Computed values

Al₂GaB₂As₅ (Imm2, orthorhombic), -1% [100] uniaxial strain / DFT (r2SCAN) / maximum distance from As to its first-shell neighbors 2.408 Å / average transverse strain 0.185 %